Simulation summary

1. •Si≡O_3 centre near the Si(111)/SiO$_{2}$ interface (model 2), depth in a-SiO$_{2}$ = 1.2 Å, relative to interface 1: HISS (remark: one site in one model; the same calculation in HSE06 missed its lab check) +1/0 CTL with respect to the VBM of Si 0.43 eV
2. neutral Ge–Si bond hydrolysis in GeH(GeH$_{3}$)(SiH$_{3}$)–SiH$_{3}$ (SiGe cluster model) in water, direct reaction in pure water with 3 more waters included explicitly, no intermediate adduct: LC-ωPBE-D3(BJ)/SMD//B3LYP-D4 (remark: this method missed its lab check) free energy of the pre-reaction complex with respect to the isolated reactants at 25 °C 16.9 kJ mol⁻¹, free energy ΔG at 25 °C of the first activated complex, in which Ge-O forms as Ge-Si breaks, taking the separated reactants as zero 209.2 kJ mol⁻¹, intermediate free energy referenced to the free reactants (bond broken, entering group bonded to the centre, 25 °C) 200.9 kJ mol⁻¹, relative free energy of the product complex (PC) at 25 °C, with the sum of the isolated reactants set to zero 36.4 kJ mol⁻¹